| compound | case | theory | result |
|---|---|---|---|
| gaseous 1-C4H8⁺ | doublet, cation of: 1-butene | ωB97X-D3(BJ) | lowest net charge of one CH₂ group from Hirshfeld population analysis 0.20 e; max. signed Hirshfeld charge on one CH₂ group 0.40 e; q_Hirshfeld(CH group) 0.27 e; q_Hirshfeld(CH₃ group) 0.13 e; minimum Hirshfeld spin population of an individual CH₂ moiety 0.13; highest Hirshfeld spin population among the CH₂ groups 0.56 |
| gaseous CH2FCH=CH2⁺ | doublet, cation of: 3-fluoropropene | ωB97X-D3(BJ) | lowest net charge of one CH₂ group from Hirshfeld population analysis 0.33 e; max. signed Hirshfeld charge on one CH₂ group 0.43 e; q_Hirshfeld(CH group) 0.28 e; charge on the F atom from Hirshfeld population analysis (HPA) -0.04 e; minimum Hirshfeld spin population of an individual CH₂ moiety 0.13; highest Hirshfeld spin population among the CH₂ groups 0.53 |
| gaseous NC4H8 | name: the neutral radical of the pyrrolidino ligand | ωB97X-D3(BJ) | lowest net charge of one CH₂ group from Hirshfeld population analysis 0.01 e; max. signed Hirshfeld charge on one CH₂ group 0.07 e; charge on the N atom from Hirshfeld population analysis (HPA) -0.17 e; minimum Hirshfeld spin population of an individual CH₂ moiety 0.01; highest Hirshfeld spin population among the CH₂ groups 0.12; Hirshfeld spin population ρ_spin(N) 0.75 |
| gaseous 1-C6H12⁺ | doublet, cation of: 1-hexene | ωB97X-D3(BJ) | lowest net charge of one CH₂ group from Hirshfeld population analysis 0.06 e; max. signed Hirshfeld charge on one CH₂ group 0.36 e; q_Hirshfeld(CH group) 0.25 e; q_Hirshfeld(CH₃ group) 0.08 e; minimum Hirshfeld spin population of an individual CH₂ moiety 0.03; highest Hirshfeld spin population among the CH₂ groups 0.54 |